Computed values

According to DFT (r2SCAN), MgBe2H6 (P21) has a relative mass loss Δm/m_0 for the first H2 release step of 8.33 %.
According to DFT (r2SCAN), MgNiH4 (I4/mcm) has a relative mass loss Δm/m_0 for the first H2 release step of 0.77 %.
According to DFT (r2SCAN), La4H7 (P-43m) has a relative mass loss Δm/m_0 for the first H2 release step of 1.25 %.